First-principles data

| compound | case | theory | remark | relative energy of the most stable bound configuration found, referenced to the separated reactants [eV] | reaction energy from the most stable bound state found to the separated products [eV] |
|---|---|---|---|---|---|
| fluorine-passivated wurtzite ZnO(10-10) with 11.9 fluorine atoms per nm² | ligand transfer F* + AlCl(CH3)2 → CH3* + AlFCl(CH3), which hands CH3 to a top Zn atom (originally bonded to 4 F and 1 O), A = 1.34 nm² per surface cell | HSE06-D3(BJ)//r2SCAN+rVV10 | not checked against measurements; the surface is metastable, as it has a lower form | -2.56 | 2.22 |